* V2AlC (P63/mmc), B migration by the interstitial mechanism, in the slowest direction, along [001]: r²SCAN+rVV10 + harmonic transition-state theory on rescaled r²SCAN geometries and vibrations (remark: not checked against measurements; most of the impurity would be trapped at vacancies, so a measured diffusivity would be lower) log10 of the diffusion coefficient in m²/s at 100 °C -44.2, log10 of the diffusion coefficient in m²/s at 400 °C -27.0, log10 of the diffusion coefficient in m²/s at 800 °C -19.1, diffusion Ea (local Arrhenius slope, 400 °C) 2.84 eV, log₁₀[D₀/(m² s⁻¹)] at 400 °C -5.8
* amorphous In-Ga-Zn oxide (In:Ga:Zn = 2:3:1), O atom (bonded to 1 In and 2 Ga; to 2 In and 2 Ga without the defect; 2.80 Å from the defect) at an O vacancy with one H 2.9 Å away (charge -1; as H on metal; the missing O was bonded to 2 In and 2 Ga; the metals nearest to the vacant site are Zn at 0.9 Å, In at 2.2 Å, In at 2.4 Å, Ga at 2.6 Å and Zn at 3.4 Å): DFT (r2SCAN) (remark: not checked against measurements; a learned potential made the glass; metals trap two of the electrons, and in HSE06 such forms are almost never as stable as charge +1; without the cell's charged background, about 0.2 eV higher per unit of positive charge; with the core hole its sign may differ) initial-state oxygen 1s core-electron binding energy minus its mean value in the film without defects -0.14 eV, initial-state chemical shift of the O 1s XPS binding energy from the same atom's defect-free value -0.12 eV
* elementary step Co(CH₂CHCH₂)(CO)₃* + H* → Co(CO)₃* + CH₃CHCH₂* on Co/Si-terminated CoSi₂(110): optB88-vdW//rev-vdW-DF2 (remark: this method puts whole depositions too far uphill; an adsorbed state has a lower form, perhaps behind a barrier) surface reaction energy ΔE, each adsorbate in its own cell -2.96 eV
* F at a subsurface interstitial site of Pd(111), the most weakly bound atom of an adsorbed layer of 10.1 F atoms/nm² (6 per cell), with the others left on the surface, most stable site up to 2.15 Å deep: rev-vdW-DF2 (remark: a host atom moved far off its site; metastable, as a structure with a displaced host atom lies lower) maximum host displacement Δr_max due to all F atoms in the cell 1.36 Å, substrate distortion energy E_dist per cell from all fluorine atoms combined 1.98 eV
* anatase TiO₂(001) ALD starting surface with 4.7 terminal hydroxyls (OH) per nm², reaction O-Ti(NMe2)3* → O-Ti(NMe2)(NMeCH2)* + HNMe2 (hydrogen transfer between ligands; following O-H* + Ti(NMe2)4 → O-Ti(NMe2)3* + HNMe2; the grafted Ti is bonded to one O of the surface), 1.28 nm² cell: r²SCAN+rVV10 (remark: the starting surface has a lower form) r(Ti-C), bond formed, in the product geometry 2.05 Å
* Rh(Me-amd)(CO)₂ + O → Rh(CH₃NC(CH₂)NCH₃)(CO)₂ + OH in the gas phase, Me-amd: N,N'-dimethylacetamidinate: ωB97X-D3(BJ) entropy change of the reaction at 298 K and 1 bar 20.6 J/(mol K), vibrational zero-point term in ΔrH -13.6 kJ mol⁻¹
* amorphous multicomponent oxide with In, Ga and Zn cations in a mole ratio of 1:4:1, Ga atom (neighbours O at 1.85, 1.95, 1.97 and 2.22 Å; H at 1.57 Å; nearest metal Ga at 3.10 Å; 1.57 Å from the defect) at interstitial H (charge -1; as H on metal; nearest metals Ga at 1.6 Å, Zn at 2.4 Å, Ga at 2.8 Å, Zn at 2.9 Å and Ga at 3.0 Å): HSE06 on r²SCAN geometries (remark: such values missed their lab check; a learned potential made the glass; usually not the lowest form at this charge) ⁷¹Ga C_Q -27.2 MHz, asymmetry ηQ of the quadrupole coupling tensor 0.35
* (CH₃)₃CNH₂ adsorbed on Rh(111) precovered with 2.5 Me-amd per nm², 1.57 nm² cell, Me-amd: N,N'-dimethylacetamidinate: rev-vdW-DF2 Bader charge on the adsorbate (net) 0.13 e, work function shift upon adsorption -0.16 eV, wavenumber of the stiffest harmonic adsorbate mode 3331 1/cm
* diamond cubic silicon, nearest-neighbor Nᵢ–Oᵢ pair, net spin 0 μB at charge +1 and 1 μB at charge 0: DFT (r2SCAN) (remark: one charge is never the lowest (negative U)) mass-weighted lattice relaxation ΔQ between the +1 and 0 charge states 4.65 amu^½ Å, largest single-atom relaxation between charge states +1 and 0 0.78 Å
* Al(CH₃)₃(a) → Al(CH₃)₂(a) + CH₃(a) on Al-terminated Al₃Ti(110) with 3.6 adsorbed N(CH₃)₂ per nm², 1.4 nm² cell: harmonic transition-state theory on rev-vdW-DF2 (remark: this method missed its lab check on clean surfaces' barriers; the layer rearranges into a higher form than its reference, and a lower one may exist; the barrier may be far too high, as the top wasn't joined to the reactant; no saddle, as the path falls straight to the products; further bonds break past the saddle) log10 of the reactive sticking probability at 300 °C, assuming no blocking by the layer -11.1
* HZO (Pc), nearest-neighbor Sc_Hf–Ta_Hf pair, polar orthorhombic phase, Hf and Zr in alternate (001) planes, charge +1, spin 1/2, about C1 symmetry, nucleus: Zr with 7 O at 2.02 to 2.27 Å, 2.27 Å from the atom with the most spin: DD-PBE0 on HSE06 geometries (remark: the isotropic part lacks core polarization) ⁹¹Zr anisotropic hyperfine coupling constant b (A∥ = a + 2b) 0.39 MHz
* amorphous multicomponent oxide with In, Ga and Zn cations in a mole ratio of 2:1:2, O atom (neighbours Zn at 2.04 Å (which has 5 O), Zn at 2.04 Å (5 O), In at 2.11 Å (5 O), In at 2.13 Å (6 O)), defect-free, quenched sample 5, 1 eV broadening, energy scale calibrated to ZnO's measured peak: LAK with a full core hole on r²SCAN geometries (remark: not checked against measurements; a learned potential made the glass) O K-edge XANES peak height (absolute cross section, peak 1 of 4) 0.87 Mb, O K-edge absorption cross section at the 2nd of 4 peaks 1.13 Mb, σ_peak (O K-edge XAS, peak 3 of 4) 0.59 Mb, O K-edge NEXAFS peak height (absolute cross section, 4th of 4 peaks) 0.42 Mb
* AlH(CH₃)₂(a) → AlH(CH₃)(a) + CH₃(a) on Al-terminated Al₃Ta(110) with 8.6 adsorbed CH₃O per nm², 1.4 nm² cell: harmonic transition-state theory on optB88-vdW//rev-vdW-DF2 (remark: the same calculation in rev-vdW-DF2 missed its lab check on clean surfaces' barriers; the surface itself rearranges; the layer rearranges into a lower form than its reference; an adsorbed state may be short-lived; the layer rearranges into a higher form than its reference, and a lower one may exist; the layer has a lower arrangement that the search missed; only an estimate, as no saddle converged) log10 of the reverse reaction rate per site in s⁻¹ at unit coverages and 300 °C 2.1
* zinc-blende indium phosphide, Clᵢ center, in the lowest form on its migration path: DFT (r2SCAN) (remark: this method missed its lab check) defect relaxation volume in charge state -1 at EF = E_VBM 25.0 Å3, V_rel (q = -1, EF = CBM) 11.3 Å3
* a-InZnO (In:Zn = 5:1), O atom (bonded to 3 In and 1 Zn; 3.29 Å from the defect) at an O vacancy (charge +2; the missing O was bonded to 4 In; nearest metals In at 2.3 Å, In at 2.7 Å, In at 2.7 Å, In at 2.8 Å and In at 3.4 Å): HSE06 on r²SCAN geometries (remark: such values missed their lab check; a learned potential made the glass) ¹⁷O quadrupole coupling constant (C_Q) 3.75 MHz
* A-lanthanum oxide, C_O center, net spin 1 μB at charge +5 and 0 μB at charge +4, in a metastable form at charge +5: DFT (r2SCAN) (remark: it has rearranged away from the named sites; one charge is never the lowest (negative U); an unsure charge correction; one charge would lose its carrier to a band; the host also self-traps holes; from an extrapolated curve; such barriers missed their lab check, and real ones can be far lower) classical barrier for hole capture at charge state +4 (configuration-coordinate diagram) 0.31 eV, Marcus-theory energy barrier to hole capture, initial charge +4 0.32 eV